Simulation summary

ZnSiN2 (R3m) | DFT-PBEsol | mean atomic volume: 10.4 Å^3/atom
SnSi3 (R-3m), -3% biaxial strain in the (0001) plane | DFT-PBEsol | mean atomic volume: 22.3 Å^3/atom
Ni5Ag (P4/mmm) | EAM (force field) | mean atomic volume: 12.1 Å^3/atom
MoWFe6Si4 (I4/mmm) | DFT-PBEsol | mean atomic volume: 11.0 Å^3/atom